Calculated properties

r²SCAN on HSE06 geometries predicts that Cl on O's site next to Ta on Zr's site in monoclinic ZrO2 [P21/c] (charge -1, spin 1/2, on the O site with 3 Zr at a mean 2.09 Å, about C1 symmetry, nucleus: Zr with 6 O at 2.03 to 2.26 Å and 1 Cl at 2.60 Å, 3.64 Å from the atom with the most spin) (remark: hardly checked against measurements for such a metal; this charge is never the stable one; the isotropic part lacks core polarization; in a test radical the isotropic part was over 25% off the all-electron value) has a Zr-91 spin-dipolar hyperfine constant A_dip (A∥ = A_iso + 2A_dip) of -0.82 MHz.